Simulation summary

DFT (PBEsol) gives a Ca_Ta^{0} center in Ca2LaTaN4 (space group Pmn2_1) (32-atom cell) a calculated widest gap in the density of states around EF of 2.236 eV and a calculated energy of the lowest unoccupied state relative to the highest occupied state of 0.000 eV.
MACE-MPA-0 (machine-learned potential) gives a V_Cu^{0} center in Pt4AuCu (space group P4/mmm) (24-atom cell, from the pure elements) a defect formation enthalpy ΔHf of 1.49 eV.
DFT (PBEsol) gives a neutral Sn vacancy (6-fold site) in Pd2AuSn4 (space group R-3m) (28-atom cell, from the pure elements) a defect formation enthalpy ΔHf of 1.79 eV.
r2SCAN meta-GGA predicts that a neutral Ta vacancy (site 1 of 2) in Ta2NbWSi8 (space group P2/m) (24-atom cell) has an average outward displacement of the defect's nearest neighbors of -0.023 angstrom and a max. displacement of host atoms of 0.076 angstrom.
DFT (PBEsol) gives a Ga_Sb^{0} center (next to 4 In) in In4Ga2As3Sb3 (space group Pm) (24-atom cell, from the pure elements) a defect formation enthalpy ΔHf of 0.86 eV.
r2SCAN meta-GGA predicts that a S_O center (1-fold site) in BaTiV2O8 (space group P-3m1) (1 in 24) has a substitution energy E_sub of 2.13 eV.
mBEEF gives a Sb_Sn center (site 2 of 3) in Ba2Rh3IrSn4 (space group P-4m2) (1 in 16) (remark: doubtful: it includes the strain energy of another functional's geometry) a substitution energy E_sub of -0.30 eV.
MS0 predicts that an In_Ta center in TaAs (space group I4_1md) (1 in 18) has a calculated energy of the lowest unoccupied state relative to the highest occupied state of 0.000 eV.
DFT (PBEsol) gives an Au_Mg center (4-fold site) in Mg6YAg4 (space group P-6m2) (1 in 18) a DOS within ~0.4 eV of EF of 0.425 states/eV per atom.
DFT (PBEsol) predicts that a (101)-oriented surface of K2MnCl4Br2 (space group I4/mmm) (5.7 Å film) has a net magnetic moment μ of 0.33 μB per atom.
r2SCAN meta-GGA gives PdAuSn (space group I4mm) a lattice constant a of 3.613 angstrom and a lattice constant c of 8.415 angstrom.
PET-OMat-S (machine-learned potential) gives Sc6SiGe2Br6 (space group C2/m) (remark: doubtful: it includes the strain energy of another functional's geometry) an enthalpy of formation of -1.40 eV per atom.